Computed values

An O atom (bonded to 4 In; 3.81 Å from the defect) at an O vacancy (charge 0; the missing O was bonded to 1 In, 1 Ga and 2 Zn; nearest metals Ga at 1.6 Å, Zn at 1.9 Å, Zn at 2.5 Å, In at 2.5 Å and Ga at 3.5 Å) in amorphous InGaZnO4 cooled from the melt at 3 K/ps was studied in LAK on r2SCAN geometries (remark: such values missed their lab check; a learned potential made the glass), where its oxygen-17 quadrupolar coupling C_Q equals 1.72 MHz.